Simulation summary

wurtzite zinc sulphide, wavelength: 355, thickness: 2000, diameter: 50, bias: 3, gap: HSE06, bands: semilocal; a photodiode's simulation (drift-diffusion, with HSE06's gap and AMSET on r2SCAN's bands); quantum efficiency at 355 nm 0.00 %